Task: estimate the DFT (r2SCAN) result for Pb₂Pd₃Ba in P6/mmm, no. 191 (no spin).
Answer: formation energy -0.46 eV/atom